DFT results

CHGNet 0.3.0 (machine-learned potential) run on trigonal Cd2BaP2 (P-3m1, no. 164), ε_biax = -1.6% in the (0001) plane finished: V/N = 26.0 Å3/atom
vdW-DF2 run on hexagonal VHfN2 (P-6m2, no. 187) finished: N(E) within ~0.4 eV of E_F = 0.502 states/eV per atom
MS2 run on tetragonal Nb8N5 (P4/mmm, no. 123) finished: calculated band gap E_g = 0.00 eV
DFT (PBEsol) run on monoclinic Ti2Ag5F13 (C2/m, no. 12), ε_biax = +1.5% in the (001) plane finished: strain energy per atom = 1.388 meV per atom, mean biaxial stress (tension positive) = 1.133 GPa